PET-OMat-S (machine-learned potential) run on NbSi4C5 (space group I-4m2) finished: Hill-averaged shear modulus GH = 79.67 GPa, Young's modulus E in the Hill approximation = 210.6 GPa, C11 = 404.7 GPa, C12 = 43.83 GPa, C13 = 132.1 GPa, C33 = 346.4 GPa
PBEsol run on Ni6PdFe (space group P4/mmm) finished: magnetic moment = 0.8 μB/atom
PET-OMAD-S (machine-learned potential) run on AlGaO3 (space group R3c), under biaxial strain of +0.75% in the (10-10) plane finished: strain energy = 1.383 meV/atom, avg. in-plane stress (+ = tension) = 3.140 GPa
PBE run on Ga3SbAs2 (space group I-4m2) (remark: doubtful: so small a gap may close between the k-points) finished: computed energy band gap = 0.1 eV